First-principles data

Q: What does DFT-r2SCAN give for Gd$_{4}$O$_{4}$Se$_{3}$ [Amm2, orthorhombic]?
A: The heat of formation is -3.04 eV per atom.

Task: estimate the DFT-PBE result for GeS [R3m].
Answer: heat of formation -0.23 eV per atom
Experimentally, GeS (orthorhombic, Pnma) has a formation enthalpy of -69 kJ/mol, or -0.358 eV/atom.

Task: estimate the DFT-r2SCAN result for LiSrGaAs$_{2}$ [Cmme, orthorhombic].
Answer: heat of formation -0.88 eV per atom

Task: estimate the r2SCAN+U+rVV10 result for Mn$_{5}$ZrSi$_{8}$O$_{24}$ [P4/nbm, tetragonal].
Answer: heat of formation -2.85 eV per atom

Q: What does DFT-PBEsol give for CsTaB$_{2}$O$_{6}$ [Amm2, orthorhombic]?
A: The heat of formation is -2.64 eV per atom.

Q: What does r2SCAN+rVV10 give for manganese orthotellurate [R$\bar{3}$, rhombohedral]?
A: The heat of formation is -1.73 eV per atom.

Q: What does DFT-PBE give for Ca$_{2}$FeTiO$_{6}$ [P2$_{1}$/c, monoclinic]?
A: The heat of formation is -2.55 eV per atom.

Task: estimate the DFT-r2SCAN result for Zr5PbBi2 [Ama2].
Answer: heat of formation -0.40 eV per atom

Task: estimate the r2SCAN+U result for Ra2CrTaO6 [Fm-3m].
Answer: heat of formation -3.05 eV per atom

Task: estimate the r2SCAN+rVV10 result for Pt$_{2}$ThO$_{4}$ [I4$_{1}$/a, tetragonal].
Answer: heat of formation -2.00 eV per atom

Task: estimate the DFT-r2SCAN result for NiMn$_{2}$FeO$_{6}$ [R3, rhombohedral].
Answer: heat of formation -1.79 eV per atom

Q: What does r2SCAN+rVV10 give for NdMnB$_{2}$O$_{8}$ [P$\bar{1}$, triclinic]?
A: The heat of formation is -2.34 eV per atom.

Q: What does DFT-r2SCAN give for full-Heusler Rh$_{2}$FeSn [Fm$\bar{3}$m, cubic]?
A: The heat of formation is -0.33 eV per atom.

Q: What does r2SCAN+U give for Cs$_{9}$Ni$_{8}$O$_{17}$ [P1, triclinic]?
A: The heat of formation is -1.18 eV per atom.

Task: estimate the DFT-r2SCAN result for Zr$_{5}$Rh$_{2}$In$_{4}$ [Pbam, orthorhombic].
Answer: heat of formation -0.65 eV per atom

Q: What does DFT-r2SCAN give for Ca$_{2}$Ir$_{3}$Ga [R$\bar{3}$m, rhombohedral]?
A: The heat of formation is -0.59 eV per atom.

Q: What does r2SCAN+rVV10 give for Na2BaSe2 [Pnma]?
A: The heat of formation is -1.59 eV per atom.

Q: What does DFT-r2SCAN give for CaIrPtB$_{2}$ [F222, orthorhombic]?
A: The heat of formation is -0.70 eV per atom.

Task: estimate the DFT-r2SCAN result for YRhBi [Pnma, orthorhombic].
Answer: heat of formation -0.81 eV per atom

Task: estimate the r2SCAN0 result for magnesium hafnate [R3c, rhombohedral].
Answer: heat of formation -3.50 eV per atom

Task: estimate the DFT-PBE result for Ti2SiO6 [I4/mmm].
Answer: heat of formation -2.30 eV per atom

Q: What does DFT-PBE give for Na$_{13}$Hg$_{5}$ [P$\bar{3}$m1, trigonal]?
A: The heat of formation is -0.15 eV per atom.

Task: estimate the DFT-r2SCAN result for BaLaTi2O6 [P4/mmm].
Answer: heat of formation -3.50 eV per atom

Task: estimate the HSEsol result for LiMg$_{2}$GaS$_{4}$ [I$\bar{4}$, tetragonal].
Answer: heat of formation -1.36 eV per atom